a mean-field microkinetic model on optB88-vdW//rev-vdW-DF2 (worse than guessing on published processes) gives thermal ALD of TiSi2 on Si-terminated C54 TiSi2(111) using TiCl4 followed by Si3H8 (doses: 10 Pa for 2 s then 100 Pa for 10 s, with 5 s purges) (remark: this model missed its lab check; saturation is unsure, as dense layers rebuild the surface; no growth of TiSi2; that may be false, as this functional puts deposition too far uphill) a net GPC (Si, 400 °C) of -0.20 atoms/nm² and a net GPC (Ti, 400 °C) of -0.10 atoms/nm².
a mean-field microkinetic model on r2SCAN+rVV10//rev-vdW-DF2 (worse than guessing on published processes) gives TaSi2-on-TaSi2(10-12) thermal ALD (Si-terminated starting surface, TaBr5 pulse then SiH3CH3 pulse) (doses: 10 Pa for 2 s then 100 Pa for 10 s, with 5 s purges) (remark: this model missed its lab check; some by-products' volatility is assumed; saturation is unsure, as dense layers rebuild the surface; self-limited growth, with solid C favoured) a net GPC (Si, 400 °C) of 4.0 atoms/nm² and a net GPC (Ta, 400 °C) of 2.0 atoms/nm².